Calculated properties

Al1 O4 P1 (No. 82), +2% biaxial strain in the (001) plane, other dimensions held | DFT (PBEsol) | total (electronic + ionic) dielectric constant: 3.8 [experimental value: unstrained Al1 O4 P1 (phase not stated): static permittivity 3 (microwave dielectric ceramic)]
Al6 As1 P5 (No. 115) | DFT (PBEsol) | total (electronic + ionic) dielectric constant: 10.7
C1 O8 Si3 (No. 5) | DFT (PBE) | total (electronic + ionic) dielectric constant: 4.8
3R-MoSSe (R3m), -2% biaxial strain in the (0001) plane | PBE+D3(BJ) | total (electronic + ionic) dielectric constant: 14.1
Ba2 Cl2 Cs1 P1 (No. 187) | DFT (LDA) (remark: doubtful) | total (electronic + ionic) dielectric constant: 12.6
Mg1 O6 Sn2 Zn1 (No. 146), at 4 GPa | DFT (PBEsol) | total (electronic + ionic) dielectric constant: 11.9
S1 Se1 Zn2 (No. 156), at 1.5 GPa | DFT (PBEsol) | total (electronic + ionic) dielectric constant: 9.2
Al1 La1 O3 (No. 11) | DFT (PBEsol) | total (electronic + ionic) dielectric constant: 14.8 [experimental value: Al1 La1 O3 (phase not stated): static permittivity 23.4 (microwave substrate)]
I1 Li1 O3 (No. 173), +1% biaxial strain in the (0001) plane | DFT (PBE) | total (electronic + ionic) dielectric constant: 8.2 [experimental value: unstrained I1 Li1 O3 (P63): static permittivity 6.6 (for longitudinal-wave transducer element)]
Br1 Cs2 I1 (No. 225) | DFT (PBEsol) | total (electronic + ionic) dielectric constant: 8.7
Br6 Cs2 Se1 (No. 225) | DFT (PBEsol) | total (electronic + ionic) dielectric constant: 8.1
PbSb2O6-type CaSb2O6 (No. 162) | DFT (PBEsol) | total (electronic + ionic) dielectric constant: 9.5